DFT results

| compound | space group | theory | result |
|---|---|---|---|
| rhombohedral Co$_{3}$FeHf$_{2}$ | R$\bar{3}$m, no. 166 | r2SCAN | J$_{s}$ 0.73 T; spin polarization at E$_{F}$ -26 % |
| cubic InLa$_{12}$Rh$_{6}$ | Im$\bar{3}$, no. 204 | r2SCAN | number of electrons in occupied 5d states per La atom 2.1; DOS-weighted average of E − E$_{F}$ over occupied La 5d states -1.65 eV; number of electrons in occupied 4f states per La atom 0.2; DOS-weighted average of E − E$_{F}$ over occupied La 4f states -1.71 eV; number of electrons in occupied 4d states per Rh atom 8.3; DOS-weighted average of E − E$_{F}$ over occupied Rh 4d states -2.53 eV |